| compound | symmetry | system | functional | remark | top zone-centre optical mode [cm^-1] |
|---|---|---|---|---|---|
| ZrLiAg | P4/nmm, No. 129 | - | HSE06 | without LO-TO splitting | 346 |
| RuIn3 | P4_2/mnm, No. 136 | +2% biaxial strain parallel to (110), zero out-of-plane strain | PET-OMAD-S+D3(BJ) (machine-learned potential) | without LO-TO splitting | 251 |